Calculated properties

When CrO12Rb2U3 (space group R-3m, no. 166) is calculated with r2SCAN+U, the electron density-of-states effective mass is 9.2 m0, the Nc at room temperature is 7e+20 cm⁻³, the separation between the lowest conduction band and the next one of the same spin is 1.33 eV, the energy of the opposite-spin conduction band minimum above the CBM is 1.36 eV, the effective mass of a hole (m*h) is 2.8 m0 and the m*_DOS,h is 3.0 m0. We ran r2SCAN+U+rVV10 on Ag4Cl7Cu (space group Cm, no. 8) and found that its D(EF) is 0.52 per eV per atom. When KInF4 (space group Pnma) is calculated with hybrid DFT (HSE06), the theoretical band-gap energy is 6.74 eV. We ran r2SCAN+rVV10 on Br8CdPbSn2 (space group P2/m, no. 10) and found that its mean Bader atomic volume of lead is 25.5 Å³, its mean Bader atomic volume of cadmium is 17.3 Å³, its mean Bader atomic volume of tin is 23.5 Å³ and its mean Bader atomic volume of bromine is 38.3 Å³. When H4PtRb2 (space group P42/mnm, no. 136) is calculated with DFT (r2SCAN), the incompressibility is 16 GPa. When Ca2GaIn3Ir2 (space group Cm, no. 8) is calculated with DFT (r2SCAN), the gallium 4s occupation number per atom is 1.3, the centre of gravity of the occupied Ga 4s states with respect to the Fermi energy is -6.45 eV, the gallium 4p occupation number per atom is 2.3 and the centre of gravity of the occupied Ga 4p states with respect to the Fermi energy is -3.02 eV. We ran DFT (r2SCAN) on BaIn2Pd2 (space group I4/mmm, no. 139) and found that its perceptual lightness L* is 84, its colour parameter a* is -3, its colour coordinate b* is 37 and its CIELAB chroma C* is 37. We ran DFT (r2SCAN) on B6C3Ce2Sc (space group P6/mmm, no. 191) and found that its interband imaginary permittivity ε″ at 0.5 eV is 34, its interband imaginary permittivity ε″ at 0.75 eV is 23, its interband imaginary permittivity ε″ at 1 eV is 22, its interband imaginary permittivity ε″ at 1.25 eV is 24, its interband imaginary permittivity ε″ at 1.5 eV is 23 and its interband imaginary permittivity ε″ at 2 eV is 18. We ran DFT (r2SCAN) on RhAuAl2 (space group Amm2) and found that its DOS at EF with SOC is 0.36 per eV per atom. We ran DFT (r2SCAN) on B10Cs2Na2O17 (space group C2/c, no. 15) and found that its effective mass of electrons at an angle of 14° to the normal of the ab plane is 0.59 m0, its me*[010] is 0.65 m0 and its me* (14° from [100]) is 0.67 m0. When CaO12Sn4Sr3 (space group Pm, no. 6) is calculated with DFT (r2SCAN), the electron effective mass in a direction tilted 3 degrees from the c axis is 0.35 m0, the me*[010] is 0.39 m0 and the electron effective mass at 3° from the normal to the bc plane is 0.42 m0. When LaCeTh2N4 (space group P2/m) is calculated with DFT (r2SCAN), the shortest Th–N distance is 2.52 Å, the shortest Ce–N distance is 2.65 Å and the shortest La–N distance is 2.68 Å. When AlGa4La2Pt3 (space group P-4m2, no. 115) is calculated with DFT (r2SCAN), the absorption cross section per unit volume of a small sphere in water from 400 to 700 nm is 21 μm²/μm³ and the absorption cross section per unit volume of a small sphere in water from 700 to 1350 nm is 5.8 μm²/μm³. We ran DFT (r2SCAN) on N2V3 (space group R-3c, no. 167) and found that its elastic stiffness constant C11 is 496 GPa, its elastic stiffness constant C12 is 172 GPa, its elastic stiffness constant C13 is 226 GPa, its elastic stiffness constant C33 is 459 GPa, its elastic stiffness constant C44 is 130 GPa and its elastic stiffness constant C14 is -21.7 GPa. When La2N3Rh (space group Immm, no. 71) is calculated with DFT (r2SCAN), the interband imaginary permittivity ε″ at 0.5 eV is 8.5, the interband imaginary permittivity ε″ at 0.75 eV is 5.5, the interband imaginary permittivity ε″ at 1 eV is 4.1, the interband imaginary permittivity ε″ at 1.25 eV is 4.9, the interband imaginary permittivity ε″ at 1.5 eV is 4.4 and the interband imaginary permittivity ε″ at 2 eV is 4.8. When Heusler Ru2HfSn (space group Fm-3m) is calculated with DFT (r2SCAN), the shortest Ru–Hf distance is 2.77 Å and the shortest Ru–Sn distance is 2.77 Å. We ran DFT (r2SCAN) on Ca2In3Ir (space group P63/mmc, no. 194) and found that its 450 nm reflectance is 53 %, its 550 nm reflectance is 53 %, its 633 nm reflectance is 55 % and its 650 nm reflectance is 55 %. When Hf3Zr7 (space group Immm) is calculated with DFT (r2SCAN), the hafnium 5d density of states at the Fermi energy per eV per hafnium atom is 0.92 and the zirconium 4d density of states at the Fermi energy per eV per zirconium atom is 0.95. When AgAu4Sc (space group C2/m, no. 12) is calculated with DFT (r2SCAN), the Bader partial charge averaged over Sc sites is 1.73 e, the Bader partial charge averaged over Ag sites is 0.19 e and the Bader partial charge averaged over Au sites is -0.48 e. When CrMg2O6W (space group P1, no. 1) is calculated with r2SCAN+U, the incompressibility is 196 GPa. When Y6CS2 (space group C2/m) is calculated with r2SCAN+rVV10, the mean Bader atomic volume of yttrium is 24.7 Å³, the mean Bader atomic volume of carbon is 21.7 Å³ and the mean Bader atomic volume of sulfur is 27.2 Å³. We ran r2SCAN+rVV10 on BaCs5I8 (space group I-4, no. 82) and found that its DOS at EF with SOC is 0.73 per eV per atom. When InMgNY2 (space group P4/mmm, no. 123) is calculated with DFT (r2SCAN), the ωp is 1.09 eV, the rms Fermi velocity ⟨v_F²⟩^(1/2) is 4.12 ×10⁵ m/s, the figure of merit ρ0λ is 202 ×10⁻¹⁶ Ω m², the lowest free-carrier plasma energy is 1.06 eV, the plasma frequency along the direction where it is highest is 1.17 eV and the best-axis ρλ is 190 ×10⁻¹⁶ Ω m². When F5GaSr (space group I4/m, no. 87) is calculated with DFT (r2SCAN), the Bader partial charge averaged over Sr sites is 1.77 e, the Bader partial charge averaged over Ga sites is 2.22 e and the Bader partial charge averaged over F sites is -0.80 e.